DFT results

- a-HfO<sub>2</sub> (6.7 OH/nm²), surface Hf atom (bonded to 6 O, and to As of the adsorbate; 3.3 Å below the adsorbate-free surface's top heavy atom) beside intact adsorbed AsH3, coverage 0.84 per nm²: r2SCAN+rVV10 (remark: one small patch, and a learned potential made the glass) length of the shortest hafnium–oxygen bond 1.98 Å, longest Hf-O bond distance 2.25 Å, hafnium–arsenic bond distance to the adsorbate 3.15 Å